Simulation summary

DFT (r2SCAN) predicts that t-Hf₀.₅Zr₀.₅O₂:Ca (P42/nmc) with 6.25% Ca on the cation sublattice and 3.12% charge-compensating V_O on the O sublattice (polar-phase (001) in-plane lattice, ε∥ = 0%, this phase in its lowest-energy epitaxial orientation, single quasirandom Hf₁₅Zr₁₅Ca₂O₆₂ supercell) (remark: the same calculation in r2SCAN+rVV10 missed its lab check; the tetragonal cell is distorted, and is tetragonal only on average) has a total energy relative to the ferroelectric orthorhombic (Pca2_1) film of -2.0 meV per formula unit.

DFT (PBEsol) predicts that the rearranged defect that began as N on Zr's site in Zr4Al3 (P6/mmm) (begun on the 2e Zr site) (remark: not checked against measurements; a host atom left its site as it relaxed; it's magnetic in only some functionals) has a ΔEf relative to the most stable N site (Zr-rich limit set by E_f = 0 for a native defect) of 2.16 eV, a ΔEf relative to the most stable N site (Al-rich limit set by E_f = 0 for a native defect) of 0.97 eV and a ΔEf relative to the most stable N site (midpoint chemical potentials) of 1.56 eV.